Re (space group P6₃/mmc, no. 194), Au solute atom at an Re lattice site near the I2 SF on (0001) / DFT-r2SCAN (remark: this method missed its lab check) / change in fault energy per 1% of sites, estimated for a dilute random solid solution: 18.0 mJ/m²